DFT results

- 2-atom Pd cluster on TiN(111) capped by 1 ML NH occupying the N sites of the following layer, lowest-energy geometry found, no chemical reaction with the support: RPBE (remark: the same calculation in r2SCAN+rVV10 missed its lab check; this method wrongly makes the bulk metal magnetic; an idealized termination; the flat form isn't level) energy per atom relative to the bulk metal 2.21 eV
- Mo_2 supported on Si(100)(2×1)-Cl, two Cl per dimer (one on each dimer atom), most stable structure found, including reactions with the surface: PBEsol (remark: the same calculation in r2SCAN+rVV10 missed its lab check; may include a change of the surface itself; it reacts with the surface, and a lower structure may well be missing) energy per atom relative to the bulk metal 2.01 eV, binding energy per atom against free atoms (positive if bound) 5.11 eV
- Ag4 cluster on defective freestanding 1L-MoS2, with 1 of every 16 top-face S atoms missing, lowest-energy geometry found, no chemical reaction with the support: rev-vdW-DF2 (remark: the same calculation in r2SCAN+rVV10 missed its lab check) energy per atom relative to the bulk metal 0.91 eV, binding energy per atom against free atoms (positive if bound) 1.85 eV
- a 5-atom Cu cluster on α-cristobalite SiO2(101) with 2.4 OSiMe3 and 2.4 OH per nm², lowest form found, unreacted with the surface: rev-vdW-DF2 (remark: the same calculation in r2SCAN+rVV10 missed its lab check; may include a change of the surface itself; an atom lies within the surface) energy per atom relative to the bulk metal 1.68 eV, binding energy per atom against free atoms (positive if bound) 1.92 eV, energy to split into adsorbed clusters of 3 and 2 atoms 1.37 eV